Simulation summary

hybrid DFT (HSE06) predicts that SrAu2InSn [Imm2] has a heat of formation of -0.48 eV per atom.